Task: estimate the hybrid DFT (HSE06) result for trigonal Sr₂TaAs₃O₁₂ (P3̄1m, trigonal).
Answer: mass density 5.50 g/cm3 and energy relative to competing phases 28 meV/atom

Q: What does r²SCAN+rVV10 give for orthorhombic CsBaTi₅NbBi₄Sb₄ (Fmm2, orthorhombic)?
A: The mass density is 7.62 g/cm3, the cohesive energy is 4.04 eV per atom and the density of states at the Fermi level is 0.357 per eV per atom.